DFT results

With r2SCAN+rVV10, we obtain for the (0001) surface of W7MoSe16 (P-6m2) a semilocal EA of 3.97 eV and an IE (semilocal DFT) of 5.06 eV.
With r2SCAN+rVV10, we obtain for a (001)-oriented Al₂Ag₂TeS₃ surface (No. 5) (remark: from the mean of two faces 0.4 eV apart) a semilocal EA of 3.98 eV and an IE (semilocal DFT) of 6.03 eV.
Calculations on a (001)-oriented NiSeO₃ surface (No. 62) with r2SCAN+U+rVV10 yield a semilocal EA of 3.19 eV and an IE (semilocal DFT) of 6.59 eV.
Calculations on a (0001)-oriented Ni₅O₈ surface (No. 166) with r2SCAN+U+rVV10 yield a semilocal EA of 4.72 eV and an IE (semilocal DFT) of 5.63 eV.
Calculations on a (110)-oriented HfCs₁₂SiTe₂F₁₆ surface (No. 65) with r2SCAN+rVV10 (remark: the crystal distorts in a learned potential) yield a semilocal EA of -0.28 eV and an IE (semilocal DFT) of 2.75 eV.
With r2SCAN, we obtain for a (100)-oriented AlScO₃ surface (No. 62) a semilocal EA of 2.20 eV and an IE (semilocal DFT) of 7.58 eV.
With r2SCAN+rVV10, we obtain for a (10-10)-oriented Ti₃Zn₂O₈ surface (No. 186) (remark: a learned potential puts a cut that couldn't be used 0.27 J/m² lower; the crystal distorts in a learned potential) a semilocal EA of 4.03 eV and an IE (semilocal DFT) of 6.75 eV.
Calculations on a (001)-oriented ThI₂Br₂ surface (No. 12) with r2SCAN+rVV10 yield a semilocal EA of 3.88 eV and an IE (semilocal DFT) of 6.87 eV.
Calculations on a (001)-oriented AlP surface (No. 129) with r2SCAN+rVV10 yield a semilocal EA of 5.02 eV and an IE (semilocal DFT) of 5.98 eV.
Calculations on the (01-12) surface of Na2(BH4)Cl (P-3m1) with r2SCAN+rVV10 (remark: the crystal distorts in a learned potential) yield a semilocal EA of 0.93 eV and an IE (semilocal DFT) of 6.88 eV.
With r2SCAN+rVV10, we obtain for a (11-20)-oriented GaKBr₄ surface (No. 161) a semilocal EA of 3.34 eV and an IE (semilocal DFT) of 7.51 eV.
With r2SCAN, we obtain for a (110)-oriented AlInZnO₄ surface (No. 63) a semilocal EA of 4.06 eV and an IE (semilocal DFT) of 6.30 eV.